Simulation summary

We ran ωB97M-V/SMD//B3LYP-D4 with no outer waters on the aqueous conversion of C5H8O2 (singlet, protonated at C) to C5H8O2 (singlet, closed by a hydrogen bond from an acidic OH to another of its oxygens, protonated at carbonyl O) (ligand, in any protonation state: acetylacetonate) (remark: not checked against measurements) and found that its ΔG⦵ at 25 °C is 3.9 kJ/mol.

We ran DFT-r2SCAN on an interstitial O2 in amorphous InGaZnO_x (In:Ga:Zn = 2:1:2) (charge -2, as a peroxide ion, with O bonded to Zn at 2.07 Å, Zn at 2.08 Å, In at 2.28 Å, and O bonded to Zn at 2.15 Å, In at 2.24 Å) (remark: a learned potential made the glass) and found that its O–O bond distance is 1.495 angstrom, its harmonic frequency of the defect's highest localized mode with the host clamped is 842 1/cm and its average Bader effective charge of the O in question is -0.70 e.